First-principles data

According to DSH, Li3ClI2 (space group #44) has a calculated largest gap near EF of 6.644 eV and a calculated HOMO-LUMO gap of 6.644 eV.
According to PBEsol+D3, Hg3S2F2 (space group #199) has a calculated largest gap near EF of 2.036 eV and a calculated HOMO-LUMO gap of 2.036 eV.